Calculated properties

Q: What does LDA give for L10 MnPd [P4/mmm] (+3% strain along [001], no Poisson relaxation)?
A: The net magnetization is 0.00 μ_B/atom.